Calculated properties

Q: What does DFT-r2SCAN give for O at the (11-21)[1-100] symmetric tilt grain boundary in hcp Ru (most stable site, one solute atom per 0.84 nm²)?
A: The d<sub>min</sub>(O-Ru) at the O solute is 1.92 Å, the q<sub>Bader</sub> of the O solute is -0.99 e and the volume of the Voronoi polyhedron around the O solute is 9.7 Å^3.